First-principles data

crystal  space group  case  functional  remark  net magnetic moment [μB/atom]
Sc$_{4}$ZrTaCo$_{6}$  I4/mmm, no. 139  -  AM05+SOC  -  0.2
Cr$_{2}$FeAl  F-43m, no. 216  (110)-oriented surface, 4.0 Å film  optB86b-vdW  doubtful  0.5
neptunium trichloride  P6$_{3}$/m, no. 176  (0001)-oriented surface, 4.2 Å film  PBEsol  -  1.0
Fe$_{2}$CoPt$_{3}$  Cmmm, no. 65  (010)-oriented surface, 11.4 Å film  r2SCAN  -  1.6
Fe$_{5}$Co$_{2}$Pt$_{2}$Ni  P4mm, no. 99  -  HSE06  -  2.2
Cr$_{3}$Si$_{4}$  I4/mmm, no. 139  (110)-oriented surface, 4.3 Å film  mBEEF  -  0.3
Co$_{2}$NiAl  I-4m2, no. 119  (100)-oriented surface, 3.6 Å film  LDA  -  0.7
WIrCo2  Cmcm  (110) surface, 9.1 Å film  r²SCAN+rVV10  -  0.6
C14 TiZn2  P63/mmc  (10-10) surface, 4.3 Å film  r2SCAN  -  0.5
MnNi$_{4}$Ge$_{6}$  I-42m, no. 121  -  r2SCAN  -  0.4
sodium nickel oxide  P2$_{1}$/c, no. 14  -  HSE06  -  0.2
Mn4VFeGe2N2  I422  -  LDA  doubtful  0.9